Computed values

C on O's site with added H near the interface of amorphous SiO2 on amorphous InGaZnO4 (model 2), 6.6 Å into the amorphous InGaZnO4 from interface 1 by DFT-r2SCAN (remark: one site in one model; the passivant doesn't stay bonded at the defect; its depth differs with its charge; this method missed its lab check) -> equilibrium O-H bond length, charge state +7 1.002 Å, O-H stretch harmonic vibrational frequency in the +7 charge state 2993 cm-1, anharmonic O-H stretch wavenumber, charge state +7 2557 cm-1, harmonic ω(O-D) at charge state +7 2179 cm-1, O-D stretch frequency including anharmonicity, defect charge +7 1957 cm-1